Sr3Bi2 [R-3c] by r2SCAN+SOC (remark: doubtful: it includes the strain energy of another functional's geometry) => formation energy -1.02 eV per atom